DFT-HSE06 run on F-decorated V_O near the interface between SiO₂ and GaN(1-100), d_int = 0.7 Å (in a-SiO₂, from interface #1) (remark: one site in one model; shallow levels aren't counted) finished: stable charge state across the GaN band gap = 1 e